First-principles data

Q: What does rev-vdW-DF2 give for the reaction Rh(cod)(Cp)* → Rh(cyclo[CCH2CH2CHCHCH2CH2CH])(Cp)* + H* on Rh(211) precovered with 7.9 O per nm² (1.78 nm² cell, cod: 1,5-cyclooctadiene) (remark: the barrier may be too high, as the path starts above the reactants' lowest state; the layer rearranges into a higher form than its reference, and a lower one may exist)?
A: The C-H bond length in the transition state (breaking bond) is 1.58 angstrom, the magnitude of the imaginary vibrational wavenumber at the saddle point, slab kept rigid is 640 1/cm, the net Bader charge of the adsorbate at the transition state is 0.38 e and the ZPE difference between transition state and initial state is -0.16 eV.

Q: What does rev-vdW-DF2 give for the reaction Ru(hfac)2(CO)2* → Ru(CF3C(O)CC(CF3)O)(hfac)(CO)2* + H* on Ru(0001) precovered with 3.8 NH per nm² (1.59 nm² cell, hfac: hexafluoroacetylacetonate)?
A: The C-H bond length in the transition state (breaking bond) is 1.60 angstrom, the magnitude of the imaginary vibrational wavenumber at the saddle point, slab kept rigid is 900 1/cm, the net Bader charge of the adsorbate at the transition state is -2.11 e and the ZPE difference between transition state and initial state is -0.17 eV.